DFT results

PdNiB (Pmn21) | PBE | length of lattice vector a 3.066 angstrom | unit cell dimension b 4.520 angstrom | c lattice constant 4.950 angstrom | calculated density 8.516 g/cc | average nearest-neighbor distance 2.021 angstrom
Ho3Fe2Rh2Ge4 (Immm) | PBE | length of lattice vector a 3.918 angstrom | unit cell dimension b 4.193 angstrom | c lattice constant 24.54 angstrom
ordered CdSe0.5Te0.5 (P4/mmm), at a pressure of 1.5 GPa | r2SCAN | length of lattice vector a 4.138 angstrom | c lattice constant 5.861 angstrom | calculated density 7.138 g/cc | average nearest-neighbor distance 2.926 angstrom
KCrAs2O7 (C2) | PBEsol | length of lattice vector a 7.522 angstrom | unit cell dimension b 8.382 angstrom | c lattice constant 6.516 angstrom | calculated density 3.009 g/cc | average nearest-neighbor distance 1.818 angstrom | β (conventional cell) 108.5 deg